DFT results

We ran transition-state theory on optB88-vdW//r2SCAN+rVV10 on the reaction [C7H7N]H* + Hf(NMe2)4 → [C7H7N]Hf(NMe2)3* + HNMe2 (Hf(NMe2)4 = tetrakis(dimethylamido)hafnium) at a full inhibitor layer of p-toluidine (bound by toluidine + OH* → C7H8N* + H2O; 4.2 per nm²), less one molecule per cell, on a-HfO2 (6.7 OH/nm²) (1.19 nm² slab cell, gas phase at 10 Pa) (remark: not checked against measurements; an unconfirmed saddle; one patch of a glass that a learned potential made; other bonds change too; with estimated vibrations) and found that its Arrhenius activation energy of the reaction from the adsorbed state (250 °C) is 1.99 eV, its log10 of the rate constant of the reaction from the adsorbed state in s⁻¹ (250 °C) is -10.1, its log10 of the reverse rate constant in s⁻¹ (250 °C) is 9.3 and its log10 of the reaction probability per collision (250 °C) is -19.0.